{"compound": "hydroxylated h-La₂O₃(0001) slab carrying 10.0 OH groups per nm²", "system": "band of the bend of OH bonded to three La (mixed with the Hf-O stretch of O bonded to Hf and three La; skeletal bend at La bonded to eight O; the 2nd highest in wavenumber of 3 such; one mode per cell) at the reacting site after the step O-HfCl3* + H2O → O-HfCl2(OH)* + HCl (earlier: HfCl4 binds at O-H and loses Cl as HCl), 1.2 nm² cell", "method": "r²SCAN+rVV10", "remark": "one of several forms of this termination; the product may have lower forms; less sure, as it couples to atoms that were held", "share of the named motion in the band [%]": 36}
{"compound": "clean Si₀.₇₅Ge₀.₂₅(001) with the 2×1 reconstruction", "system": "band of the Si-H stretch of SiH bonded to three Si (one mode per cell) at the reacting site after the step PH3(g) → PH2* + H* (at the two atoms of one dimer (bare Si and bare Si)), 2.4 nm² cell", "method": "rev-vdW-DF2", "remark": "the product may have lower forms", "mean length of the stretching bonds [Å]": 1.504}
{"compound": "amorphous In-Ga oxide (In:Ga = 1:5)", "system": "O atom (of a hydroxyl; neighbours Ga at 1.92 Å (which has 4 O), In at 2.24 Å (5 O); H at 0.996 Å; 1.0 Å from the defect) at interstitial H (charge -1; as a hydroxyl; nearest metals Ga at 2.6 Å, In at 2.7 Å, Ga at 2.8 Å, Ga at 2.9 Å and Ga at 3.2 Å)", "method": "LAK on r²SCAN geometries", "remark": "such values missed their lab check; a learned potential made the glass; metals trap two of the electrons, and in HSE06 such forms are almost never as stable as charge +1; includes a lasting rearrangement of the glass", "quadrupole coupling C_Q of ¹⁷O [MHz]": 6.61, "field-gradient asymmetry η": 0.34}
{"compound": "Ru at the coincidence interface of W(001) with TiN(001)", "system": "one solute atom per 0.80 nm², matched at 8:9 surface cells, rotated by 45°, TiN strained by -0.2% and -0.2%", "method": "GGA-PBEsol", "remark": "not checked against measurements; an idealized interface, with no sites tried inside the TiN", "segregation energy from a substitutional site in bulk W (negative if bound) (most stable site) [eV]": -1.55}
{"compound": "one cobalt adatom on a 1×1 commensurate niobium overlayer two atomic layers thick on Mo(110)", "method": "transition-state theory on PBEsol with r²SCAN+rVV10's prefactor", "remark": "not checked against measurements; functionals disagree on its spin; the added element's arrangement is assumed", "rate per path of hopping in the easiest direction (25 °C) [s⁻¹]": 85000, "rate per path of hopping in the easiest direction (100 °C) [s⁻¹]": 2.4e+06, "rate per path of hopping in the easiest direction (250 °C) [s⁻¹]": 1.1e+08, "rate per path of hopping in the easiest direction (400 °C) [s⁻¹]": 8.9e+08}
{"compound": "alpha-alumina", "system": "Ge incorporated on the Al sublattice neighboring N incorporated on the O sublattice (Ge_{Al}–N_{O}), charge -1, spin 1/2, about C1 symmetry, nucleus: O with 3 Al at 1.82 to 1.95 Å and 1 Ge at 2.21 Å, 2.21 Å from the atom with the most spin", "method": "HSE", "remark": "this charge is never the stable one", "isotropic ¹⁷O hyperfine coupling a [MHz]": -55.1, "axial ¹⁷O hyperfine coupling b (A∥ = a + 2b) [MHz]": -8.84, "quadrupole coupling eQVzz/h of ¹⁷O [MHz]": 2.37, "field-gradient asymmetry η": 0.63, "net spin on the atom (in its Voronoi cell) [electrons]": 0.057, "net s spin on the atom (in its PAW sphere) [electrons]": 0.006}
{"compound": "silicon", "system": "substitutional Pt neighboring substitutional Te (Pt_{Si}–Te_{Si}), charge +1, spin 1/2, about Cs symmetry, nucleus: Si with 4 Si at 2.35 to 2.37 Å, 3.88 Å from the atom with the most spin, mean of 2 alike", "method": "PBEsol on HSE06 geometries", "net spin on the atom (in its Voronoi cell) [electrons]": 0.036}
{"compound": "reaction Rh(hfac)(CO)2* + O* → Rh(CO)2* + CF3C(O)2CHC(CF3)O* on Rh(100)", "system": "hfac: hexafluoroacetylacetonate", "method": "optB88-vdW//rev-vdW-DF2", "remark": "the same calculation in rev-vdW-DF2 missed its lab check; only an estimate, as no saddle converged", "activation barrier from the separately adsorbed reactants [eV]": 1.13}